Relaxed structures from a DFT study of these cases:
- W on Ga's site with added H near the interface of amorphous SiO2 on β-Ga2O3(-201)
- W on Ga's site near the interface of amorphous SiO2 on β-Ga2O3(-201)

They can include metastable forms and reference structures, such as a clean host or a free molecule. Learned potentials proposed many of the starting structures, and made any amorphous part.

A periodic cell (Ga59HO156Si33W, charge +2), relaxed in HSE06:
250
Lattice="10.5862 0 0 0.3246 10.5813 0 0 0 27.0751" pbc="T T T"
Ga 4.109 6.835 0.302
Ga 8.001 0.601 0.36
Ga 10.262 2.907 0.652
Ga 1.757 4.773 0.691
O 9.776 1.129 0.853
O 3.507 5.177 0.858
O 5.821 7.182 0.924
O 8.055 9.41 0.907
O 1.422 3.043 1.133
O 8.981 6.551 1.068
O 2.07 0.33 1.222
Ga 6.384 8.846 1.303
O 10.771 8.89 1.279
O 6.949 1.643 1.411
O 3.046 7.999 1.398
O 4.115 2.394 1.493
O 6.294 4.492 1.484
O 5.146 10.114 1.54
O 9.077 3.866 1.608
O 0.846 5.972 1.727
Ga 4.554 4.103 2.216
Ga 0.147 0.094 2.274
Ga 5.321 1.224 2.322
Ga 7.438 3.239 2.293
Ga 6.578 6.119 2.348
Ga 9.037 8.47 2.275
Ga 2.472 2.108 2.407
Ga 1.487 7.558 2.422
Ga 3.521 9.619 2.403
Ga 9.691 5.473 2.542
O 7.197 8.02 2.982
O 0.779 1.534 3.323
O 1.703 9.321 3.336
O 9.525 10.064 3.27
O 2.973 3.692 3.416
O 5.074 5.694 3.407
O 10.035 7.298 3.432
O 3.47 0.752 3.457
O 5.784 2.883 3.458
O 7.957 5.348 3.47
O 6.352 0.131 3.66
O 8.514 2.295 3.682
O 4.516 8.565 3.701
O 10.695 4.404 3.778
O 2.303 6.567 3.827
Ga 8.031 0.612 4.16
Ga 10.216 2.695 4.19
Ga 1.831 4.84 4.218
Ga 6.182 9.066 4.232
Ga 4.037 6.892 4.258
Ga 1.547 9.417 5.211
Ga 3.406 0.938 5.283
Ga 5.604 3.074 5.254
Ga 7.79 5.208 5.294
Ga 9.951 7.312 5.281
O 5.076 1.416 5.884
O 7.277 3.555 5.899
O 9.455 5.668 5.942
O 1.023 7.787 5.901
O 3.204 9.853 5.868
O 0.06 0.014 6.04
O 8.76 8.492 6.039
O 7.892 0.695 6.057
O 2.259 2.131 6.101
O 10.082 2.809 6.083
O 4.462 4.251 6.099
O 1.674 4.931 6.107
O 6.608 6.391 6.062
O 3.873 7.04 6.12
O 6.036 9.154 6.074
Ga 9.407 10.033 7.035
Ga 6.104 0.348 7.075
Ga 0.68 1.558 7.059
Ga 8.305 2.453 7.078
Ga 2.892 3.682 7.072
Ga 10.505 4.552 7.108
Ga 5.073 5.779 7.085
Ga 2.085 6.676 7.079
Ga 7.224 7.91 7.07
Ga 4.241 8.798 7.089
O 9.488 1.212 8.104
O 1.093 3.319 8.143
O 3.273 5.43 8.102
O 5.483 7.558 8.102
O 2.705 8.198 8.139
O 7.62 9.657 8.082
O 4.857 10.35 8.098
O 6.765 1.856 8.151
O 8.954 3.962 8.198
O 0.542 6.084 8.19
O 1.665 0.496 8.331
O 10.389 8.953 8.343
O 3.905 2.653 8.368
O 6.105 4.735 8.385
O 8.217 6.848 8.377
Ga 3.36 0.972 8.848
Ga 1.517 9.389 8.842
Ga 5.604 3.049 8.92
Ga 7.79 5.157 8.942
Ga 9.92 7.267 8.864
Ga 9.323 1.387 9.943
Ga 3.089 5.549 9.925
Ga 5.291 7.613 9.913
Ga 7.481 9.855 9.893
Ga 0.936 3.426 9.984
O 4.788 5.944 10.446
O 7.041 8.101 10.521
O 9.163 10.273 10.462
O 0.406 1.789 10.594
O 2.594 3.914 10.595
O 5.965 0.363 10.702
O 3.161 1.148 10.697
O 4.246 8.857 10.703
O 1.366 9.436 10.722
O 5.524 3.192 10.818
O 2.033 6.8 10.797
O 9.717 7.263 10.79
O 8.166 2.471 10.933
O 10.368 4.566 10.942
O 7.679 5.322 10.881
Ga 10.288 9.273 11.636
Ga 5.722 4.858 11.738
Ga 0.515 6.167 11.685
Ga 4.687 10.475 11.669
Ga 2.726 8.384 11.752
Ga 1.486 0.756 11.856
Ga 6.526 1.789 11.873
Ga 3.582 2.841 11.875
Ga 8.791 3.97 11.879
W 7.905 7.208 11.983
O 6.173 6.613 12.401
O 8.644 8.727 12.47
O 10.432 0.186 12.701
O 4.745 1.563 12.711
O 3.023 10.086 12.658
O 4.206 4.441 12.807
O 2.01 2.311 12.921
O 0.626 7.887 12.867
O 1.442 5.175 13.001
O 9.028 5.898 12.992
O 3.658 7.361 13.08
O 7.426 0.845 13.171
O 6.975 3.854 13.158
O 5.701 9.5 13.173
O 9.701 2.987 13.284
H 6.566 9.935 13.343
Ga 9.129 1.204 13.448
Ga 3.121 5.707 13.583
Ga 0.846 3.534 13.668
Ga 5.396 7.773 13.764
O 7.451 7.457 14.06
Ga 3.849 0.7 14.467
Si 8.546 6.385 14.548
Si 0.549 7.906 14.503
Si 6.972 3.853 14.815
O 0.86 9.404 14.985
O 1.655 6.875 15.052
O 9.78 7.229 15.14
O 7.938 5.104 15.29
O 7.566 2.481 15.443
O 0.75 4.205 15.374
O 4.963 7.254 15.419
O 9.307 0.558 15.476
O 5.494 4.018 15.48
O 3.16 5.201 15.618
Si 1.51 5.492 15.926
Si 0.499 10.509 16.102
O 1.189 1.177 16.289
Si 8.075 1.278 16.379
O 3.215 2.871 16.424
Si 4.188 4.154 16.414
Si 4.93 8.024 16.804
O 3.961 9.348 16.827
O 6.903 0.311 16.899
O 6.462 8.463 17.148
Si 2.154 2.034 17.322
O 0.945 5.895 17.348
O 0.397 9.669 17.448
O 8.918 1.759 17.644
O 4.503 4.604 17.927
O 4.29 7.146 18.006
Si 6.797 9.77 18.035
O 3.123 1.069 18.142
O 8.051 4.121 18.196
Si 3.838 10.109 18.273
O 1.327 2.934 18.365
Si 10.764 6.264 18.735
O 9.145 6.389 18.679
O 6.485 6.126 18.847
O 5.385 10.089 18.818
Si 8.448 2.71 18.862
Si 4.888 5.913 18.852
Si 0.961 9.247 18.923
O 8.025 9.519 19.049
Si 7.905 5.443 19.126
O 2.553 9.497 19.064
O 0.745 7.682 19.193
O 7.108 2.114 19.543
O 0.561 5.069 19.728
O 9.728 2.826 19.826
Si 0.629 3.457 19.751
O 10.554 10.1 19.874
O 4.29 5.894 20.342
Si 9.014 9.779 20.322
O 7.928 4.953 20.657
Si 6.942 1.527 21.063
O 1.39 3.075 21.087
O 8.096 0.42 21.163
O 5.483 0.87 21.265
O 9.128 8.52 21.323
O 3.321 10.261 21.719
Si 7.304 4.34 22.033
Si 4.395 5.585 21.957
O 7.319 2.724 22.064
O 5.745 4.725 22.146
Si 4.136 0.802 22.163
O 3.535 2.28 22.156
Si 2.346 3.329 22.363
O 3.044 4.784 22.358
O 0.904 8.77 22.544
Si 9.85 8.62 22.784
Si 2.176 9.766 22.824
O 4.523 6.873 22.926
O 8.264 4.895 23.19
O 1.204 0.578 23.289
O 9.297 9.964 23.512
O 9.347 7.306 23.578
O 4.56 0.504 23.689
O 1.484 3.083 23.732
O 3.074 9.187 24.028
Si 8.273 6.206 24.137
O 6.745 6.652 24.236
Si 0.926 1.705 24.387
Si 5.233 7.18 24.386
Si 4.411 9.891 24.65
O 9.932 1.586 24.719
O 5.531 8.76 24.669
Si 9.006 0.232 24.884
O 7.687 0.72 25.645
O 8.703 5.798 25.623
O 4.302 6.662 25.583
O 1.659 1.409 25.815
O 9.935 9.713 25.932
O 4.082 10.473 26.126
O 0.229 7.229 26.321
O 1.812 9.357 26.342
Si 2.257 0.159 26.665
O 10.702 4.641 26.731
Si 0.374 8.778 26.701
Si 9.779 6.045 26.772

A periodic cell (Ga59HO156Si33W, charge +1, net moment 1 μB), relaxed in HSE06:
250
Lattice="10.5862 0 0 0.3246 10.5813 0 0 0 27.0751" pbc="T T T"
Ga 4.108 6.847 0.31
Ga 7.999 0.609 0.368
Ga 10.263 2.912 0.665
Ga 1.757 4.781 0.697
O 9.778 1.132 0.85
O 3.508 5.184 0.848
O 5.823 7.193 0.923
O 8.051 9.417 0.909
O 1.428 3.045 1.122
O 8.973 6.553 1.065
O 2.072 0.331 1.219
Ga 6.382 8.856 1.326
O 10.768 8.895 1.279
O 6.944 1.655 1.408
O 3.044 8.011 1.397
O 4.116 2.4 1.492
O 6.293 4.497 1.48
O 5.142 10.126 1.54
O 9.071 3.878 1.6
O 0.839 5.989 1.713
Ga 4.555 4.109 2.22
Ga 0.15 0.098 2.281
Ga 5.321 1.232 2.333
Ga 7.437 3.247 2.3
Ga 6.579 6.124 2.346
Ga 9.035 8.481 2.284
Ga 2.474 2.116 2.41
Ga 1.487 7.565 2.43
Ga 3.524 9.627 2.417
Ga 9.687 5.484 2.548
O 7.199 8.027 2.986
O 0.781 1.546 3.314
O 1.705 9.331 3.337
O 9.526 10.073 3.27
O 2.971 3.704 3.404
O 5.072 5.702 3.397
O 10.035 7.306 3.429
O 3.472 0.761 3.46
O 5.783 2.89 3.46
O 7.954 5.352 3.468
O 6.362 0.127 3.65
O 8.523 2.294 3.667
O 4.529 8.564 3.693
O 10.705 4.403 3.755
O 2.314 6.566 3.813
Ga 8.033 0.62 4.173
Ga 10.219 2.702 4.198
Ga 1.834 4.846 4.225
Ga 4.043 6.896 4.269
Ga 6.188 9.071 4.252
Ga 1.547 9.434 5.224
Ga 3.409 0.947 5.296
Ga 5.603 3.087 5.263
Ga 7.783 5.228 5.303
Ga 9.945 7.331 5.288
O 5.086 1.421 5.873
O 7.285 3.563 5.879
O 9.462 5.673 5.916
O 1.027 7.793 5.879
O 3.214 9.855 5.859
O 0.056 0.037 6.029
O 8.752 8.512 6.034
O 7.894 0.713 6.056
O 2.258 2.146 6.093
O 10.085 2.822 6.078
O 4.458 4.27 6.088
O 1.673 4.938 6.098
O 6.6 6.414 6.054
O 3.871 7.05 6.12
O 6.035 9.167 6.083
Ga 9.403 10.052 7.048
Ga 6.106 0.364 7.093
Ga 0.678 1.575 7.07
Ga 8.303 2.473 7.087
Ga 2.892 3.696 7.078
Ga 10.502 4.568 7.111
Ga 5.072 5.796 7.104
Ga 2.082 6.689 7.079
Ga 7.219 7.925 7.096
Ga 4.243 8.806 7.11
O 9.488 1.231 8.105
O 6.761 1.88 8.143
O 1.093 3.333 8.14
O 3.266 5.438 8.093
O 5.476 7.569 8.114
O 2.693 8.214 8.125
O 7.625 9.68 8.084
O 4.854 10.369 8.092
O 8.952 3.982 8.179
O 0.538 6.103 8.162
O 1.675 0.504 8.318
O 10.405 8.971 8.318
O 3.913 2.661 8.356
O 6.117 4.735 8.358
O 8.233 6.847 8.357
Ga 3.362 0.987 8.86
Ga 5.603 3.066 8.939
Ga 9.929 7.291 8.863
Ga 1.522 9.405 8.861
Ga 7.791 5.166 8.962
Ga 3.088 5.559 9.925
Ga 7.475 9.853 9.917
Ga 9.317 1.399 9.956
Ga 0.935 3.44 9.993
Ga 5.305 7.63 9.959
O 4.789 5.941 10.409
O 7.015 8.142 10.504
O 9.164 10.285 10.46
O 0.413 1.795 10.578
O 2.602 3.916 10.582
O 5.964 0.401 10.693
O 3.164 1.157 10.697
O 4.211 8.879 10.687
O 1.376 9.462 10.729
O 5.516 3.208 10.824
O 2.036 6.807 10.785
O 9.778 7.323 10.754
O 10.371 4.584 10.936
O 7.668 5.291 10.861
O 8.177 2.483 10.951
Ga 10.29 9.272 11.636
Ga 5.731 4.89 11.737
Ga 0.518 6.183 11.689
Ga 4.701 10.473 11.664
Ga 2.722 8.388 11.779
Ga 1.495 0.765 11.852
Ga 6.526 1.816 11.894
Ga 3.591 2.853 11.883
Ga 8.785 4.008 11.903
W 7.979 7.226 11.975
O 6.176 6.586 12.385
O 8.77 8.713 12.573
O 10.453 0.198 12.699
O 4.743 1.564 12.716
O 3.034 10.106 12.671
O 4.208 4.445 12.808
O 2.012 2.323 12.91
O 0.705 7.87 12.868
O 1.453 5.177 13.001
O 9.052 5.843 13.026
O 3.671 7.369 13.076
O 7.427 0.847 13.174
O 6.976 3.808 13.17
O 5.691 9.504 13.178
O 9.709 2.984 13.283
H 6.57 9.917 13.321
Ga 9.132 1.204 13.411
Ga 3.132 5.721 13.57
Ga 0.847 3.54 13.66
Ga 5.47 7.731 13.728
O 7.437 7.467 14.106
Ga 3.841 0.637 14.436
Si 8.525 6.372 14.538
Si 0.552 7.88 14.497
Si 6.972 3.835 14.821
O 0.858 9.381 14.984
O 1.665 6.866 15.075
O 9.786 7.2 15.13
O 7.914 5.094 15.304
O 0.758 4.187 15.378
O 4.942 7.256 15.391
O 9.3 0.528 15.488
O 7.567 2.468 15.466
O 5.49 3.984 15.49
O 3.164 5.182 15.636
Si 1.516 5.476 15.926
Si 0.489 10.481 16.096
O 1.175 1.153 16.3
Si 8.072 1.251 16.377
O 3.209 2.846 16.442
Si 4.184 4.127 16.416
Si 4.913 8.005 16.778
O 3.945 9.329 16.834
O 6.894 0.291 16.905
O 6.441 8.442 17.154
Si 2.142 2.01 17.323
O 0.948 5.866 17.356
O 0.397 9.641 17.448
O 8.905 1.725 17.658
O 4.506 4.573 17.936
O 4.281 7.119 17.987
Si 6.78 9.75 18.031
O 3.098 1.046 18.163
O 8.049 4.104 18.197
Si 3.827 10.088 18.276
O 1.313 2.912 18.37
Si 10.759 6.242 18.729
O 9.14 6.375 18.676
Si 4.883 5.894 18.837
O 6.48 6.111 18.85
O 5.374 10.076 18.824
Si 8.438 2.69 18.859
Si 0.957 9.221 18.919
Si 7.901 5.429 19.119
O 2.548 9.467 19.076
O 8.007 9.499 19.054
O 0.736 7.658 19.203
O 7.092 2.113 19.55
Si 0.613 3.438 19.748
O 0.542 5.05 19.733
O 9.712 2.806 19.832
O 10.547 10.076 19.872
O 4.288 5.886 20.334
Si 9.005 9.765 20.314
O 7.926 4.945 20.656
Si 6.941 1.518 21.064
O 1.371 3.063 21.091
O 8.1 0.415 21.155
O 5.488 0.851 21.28
O 9.112 8.515 21.329
O 3.318 10.25 21.717
Si 4.393 5.576 21.945
Si 7.302 4.332 22.028
O 3.532 2.275 22.128
O 7.316 2.715 22.07
O 5.742 4.715 22.143
Si 4.128 0.795 22.158
O 3.041 4.774 22.348
Si 2.342 3.321 22.351
O 0.893 8.765 22.545
Si 9.838 8.62 22.786
Si 2.168 9.758 22.819
O 4.519 6.86 22.921
O 8.258 4.891 23.189
O 1.2 0.574 23.279
O 9.29 9.965 23.515
O 9.337 7.304 23.581
O 4.53 0.516 23.695
O 1.494 3.074 23.73
O 3.064 9.179 24.025
Si 8.268 6.2 24.14
O 6.738 6.642 24.241
Si 0.933 1.697 24.385
Si 5.228 7.18 24.378
O 5.532 8.764 24.627
Si 4.401 9.885 24.643
O 9.939 1.583 24.718
Si 9.006 0.234 24.888
O 7.69 0.728 25.649
O 8.702 5.791 25.622
O 4.299 6.685 25.585
O 1.674 1.396 25.805
O 9.932 9.713 25.932
O 4.083 10.447 26.127
O 10.804 7.232 26.315
O 1.806 9.353 26.339
Si 2.261 0.148 26.667
O 10.703 4.644 26.729
Si 0.369 8.778 26.705
Si 9.777 6.044 26.777

A periodic cell (Ga59HO156Si33W, net moment 2 μB), relaxed in HSE06:
250
Lattice="10.5862 0 0 0.3246 10.5813 0 0 0 27.0751" pbc="T T T"
Ga 4.113 6.859 0.314
Ga 8.004 0.613 0.374
Ga 10.272 2.913 0.669
Ga 1.764 4.787 0.696
O 9.786 1.133 0.843
O 3.516 5.19 0.838
O 5.832 7.202 0.917
O 8.055 9.422 0.911
O 1.441 3.047 1.107
O 8.972 6.551 1.059
O 2.074 0.335 1.212
Ga 6.386 8.864 1.339
O 10.769 8.897 1.275
O 6.949 1.666 1.403
O 3.046 8.023 1.389
O 4.127 2.405 1.484
O 6.303 4.501 1.47
O 5.146 10.136 1.532
O 9.076 3.886 1.587
O 0.84 6.004 1.693
Ga 4.567 4.114 2.216
Ga 0.161 0.101 2.283
Ga 5.329 1.239 2.337
Ga 7.447 3.255 2.303
Ga 6.592 6.127 2.337
Ga 9.041 8.49 2.289
Ga 2.485 2.122 2.404
Ga 1.491 7.572 2.432
Ga 3.533 9.634 2.421
Ga 9.696 5.49 2.547
O 7.21 8.028 2.983
O 0.793 1.556 3.3
O 1.715 9.339 3.333
O 9.536 10.081 3.265
O 2.982 3.711 3.387
O 5.081 5.709 3.382
O 10.045 7.312 3.423
O 3.485 0.77 3.455
O 5.794 2.897 3.456
O 7.961 5.35 3.46
O 6.381 0.123 3.633
O 8.544 2.295 3.649
O 0.141 4.4 3.73
O 4.55 8.563 3.675
O 2.331 6.561 3.789
Ga 8.046 0.629 4.177
Ga 10.234 2.705 4.202
Ga 1.85 4.846 4.228
Ga 4.054 6.899 4.265
Ga 6.202 9.075 4.259
Ga 1.555 9.448 5.232
Ga 3.422 0.958 5.299
Ga 5.618 3.098 5.266
Ga 7.795 5.241 5.303
Ga 9.956 7.345 5.29
O 3.234 9.858 5.836
O 5.107 1.424 5.854
O 7.306 3.567 5.858
O 9.483 5.675 5.887
O 1.049 7.795 5.851
O 0.065 0.06 6.012
O 7.91 0.732 6.048
O 6.613 6.43 6.045
O 8.762 8.526 6.025
O 2.271 2.157 6.084
O 10.106 2.83 6.069
O 4.464 4.282 6.068
O 1.695 4.938 6.088
O 3.875 7.055 6.106
O 6.048 9.178 6.079
Ga 6.118 0.382 7.099
Ga 0.696 1.584 7.085
Ga 8.315 2.483 7.091
Ga 2.91 3.701 7.087
Ga 10.522 4.572 7.099
Ga 5.08 5.805 7.103
Ga 2.102 6.699 7.078
Ga 7.23 7.941 7.111
Ga 4.25 8.819 7.108
Ga 9.418 10.072 7.055
O 9.504 1.246 8.107
O 6.769 1.903 8.136
O 1.112 3.34 8.139
O 8.968 3.995 8.146
O 3.29 5.443 8.091
O 0.557 6.11 8.117
O 5.47 7.575 8.091
O 2.699 8.232 8.109
O 7.645 9.71 8.07
O 4.866 10.382 8.079
O 1.703 0.504 8.308
O 3.937 2.657 8.344
O 6.126 4.729 8.328
O 8.265 6.847 8.34
O 10.444 8.989 8.28
Ga 9.97 7.309 8.83
Ga 3.381 0.991 8.884
Ga 7.797 5.161 8.938
Ga 1.544 9.417 8.902
Ga 5.613 3.076 8.974
Ga 3.14 5.558 9.938
Ga 5.271 7.68 9.944
Ga 7.474 9.905 9.919
Ga 9.334 1.402 9.977
Ga 0.955 3.45 10.005
O 4.835 5.975 10.414
O 6.97 8.201 10.403
O 9.178 10.284 10.45
O 0.436 1.798 10.568
O 2.63 3.919 10.573
O 4.18 8.938 10.648
O 5.969 0.461 10.684
O 3.179 1.167 10.708
O 9.947 7.378 10.689
O 5.499 3.235 10.841
O 7.635 5.199 10.812
O 2.093 6.817 10.76
O 1.391 9.499 10.756
O 10.389 4.602 10.929
O 8.204 2.486 10.972
Ga 0.578 6.196 11.667
W 8.046 7.143 11.697
Ga 10.267 9.249 11.674
Ga 4.734 10.481 11.678
Ga 5.742 4.935 11.782
Ga 2.747 8.4 11.811
Ga 1.509 0.754 11.853
Ga 6.536 1.864 11.941
Ga 3.61 2.866 11.908
Ga 8.799 4.03 11.935
O 6.292 6.574 12.476
O 8.778 8.585 12.578
O 10.466 0.193 12.71
O 4.754 1.568 12.739
O 3.067 10.124 12.698
O 4.209 4.467 12.827
O 2.017 2.33 12.896
O 0.784 7.862 12.856
O 1.479 5.184 12.997
O 8.974 5.822 12.988
O 3.752 7.373 13.023
O 7.448 0.816 13.157
O 6.948 3.711 13.162
O 5.731 9.497 13.166
O 9.727 2.979 13.289
H 6.615 9.91 13.283
Ga 9.141 1.205 13.396
Ga 3.152 5.78 13.583
Ga 0.864 3.55 13.656
Ga 5.627 7.718 13.82
Ga 3.879 0.546 14.436
Si 8.444 6.394 14.508
Si 0.559 7.837 14.476
O 7.316 7.481 14.619
Si 6.98 3.788 14.816
O 9.815 7.117 15.049
O 0.849 9.337 14.995
O 1.701 6.843 15.065
O 7.971 5.002 15.237
O 0.787 4.158 15.387
O 4.734 7.338 15.383
O 9.286 0.482 15.512
O 7.535 2.401 15.467
O 5.501 3.963 15.507
O 3.169 5.151 15.682
Si 1.524 5.461 15.926
Si 0.483 10.447 16.092
O 1.162 1.13 16.292
Si 8.049 1.198 16.382
Si 4.19 4.088 16.426
O 3.23 2.792 16.458
Si 4.787 8.008 16.799
O 6.868 0.252 16.932
O 3.827 9.335 16.921
O 6.308 8.433 17.208
Si 2.112 2.001 17.315
O 0.92 5.877 17.341
O 0.406 9.632 17.464
O 8.87 1.7 17.666
O 4.509 4.527 17.956
O 4.193 7.076 18.001
Si 6.704 9.733 18.054
O 3.002 1.052 18.242
O 8.017 4.095 18.195
O 1.27 2.937 18.332
Si 3.76 10.101 18.35
Si 10.725 6.241 18.707
O 9.104 6.372 18.663
Si 8.411 2.681 18.85
Si 4.849 5.87 18.831
O 6.445 6.112 18.847
Si 0.922 9.212 18.943
O 5.318 10.113 18.867
Si 7.865 5.428 19.103
O 7.929 9.466 19.085
O 0.695 7.648 19.216
O 2.502 9.464 19.177
O 7.069 2.113 19.56
Si 0.584 3.442 19.72
O 0.503 5.052 19.721
O 9.687 2.803 19.825
O 10.486 10.06 19.875
O 4.274 5.858 20.341
Si 8.949 9.745 20.319
O 7.892 4.951 20.648
Si 6.926 1.52 21.07
O 1.354 3.073 21.064
O 8.065 0.4 21.168
O 5.471 0.864 21.301
O 9.074 8.502 21.346
O 3.309 10.251 21.725
Si 4.379 5.563 21.947
Si 7.288 4.333 22.022
O 3.503 2.279 22.123
O 7.314 2.716 22.075
Si 4.108 0.805 22.164
O 5.725 4.7 22.164
Si 2.312 3.325 22.334
O 3.019 4.775 22.358
O 0.877 8.763 22.54
Si 9.821 8.618 22.787
Si 2.152 9.756 22.815
O 4.511 6.852 22.919
O 8.248 4.897 23.18
O 1.18 0.569 23.273
O 9.28 9.965 23.519
O 9.333 7.305 23.595
O 4.497 0.535 23.706
O 1.463 3.073 23.713
O 3.046 9.176 24.022
Si 8.264 6.197 24.143
O 6.735 6.644 24.25
Si 0.922 1.694 24.378
Si 5.224 7.183 24.371
O 5.526 8.772 24.591
Si 4.386 9.884 24.636
O 9.932 1.58 24.725
Si 8.996 0.232 24.892
O 8.703 5.777 25.621
O 4.298 6.706 25.586
O 7.682 0.729 25.653
O 1.682 1.393 25.789
O 9.919 9.71 25.934
O 4.078 10.428 26.128
O 10.795 7.234 26.305
O 1.793 9.358 26.331
Si 2.256 0.146 26.663
O 10.711 4.645 26.722
Si 0.36 8.777 26.704
Si 9.778 6.039 26.776
